formula  symmetry  theory  computed electronic band gap [eV]
K2P7I11  P1  HSE06  2.41
Bi$_3$Mg$_6$As  R-3  HSE06  0.75